Calculated properties

polar orthorhombic (Pca21) ZrO$_{2}$ with Mg on 6.25% of the cation sites and Ta on 12.5% of the cation sites (zero stress, one Zr$_{26}$Ta$_{4}$Mg$_{2}$O$_{64}$ special quasirandom structure (SQS)) was studied in DFT (r2SCAN) (remark: not checked against measurements), where its theoretical VBM–CBM gap (counting any defect levels) equals 3.96 eV.